KNaPb₂O₃ [P2₁3, No. 198] | r2SCAN | formation energy: -1.38 eV per atom
LiPtSb [F4̄3m, No. 216] | phonons alone in r²SCAN, at 300 K | mean free path of electrons at 300 K in r2SCAN: 7.9 nm
KGeSiH [P3m1] | r2SCAN | density: 2.84 g/cm³ | energy above competing phases: 0 meV/atom | cohesive energy: 3.12 eV/atom
ScOCl [R3̄m, No. 166] | r2SCAN | density: 3.17 g/cm³ | energy above competing phases: -44 meV/atom | cohesive energy: 6.00 eV/atom
Sr2Ir5B4 [Fmmm] | r²SCAN, from the optical spectrum | plasma energy of the free electrons: 3.44 eV
TlPbBO₃ [P3, No. 143] | r2SCAN | density: 6.44 g/cm³
HoBi₂O₄I [P4/mmm, No. 123] | HSE06 (remark: 4f levels left out) | calculated least direct gap: 2.68 eV
BaMgSnS₄ [I4̄, No. 82] | r2SCAN | formation energy: -1.41 eV per atom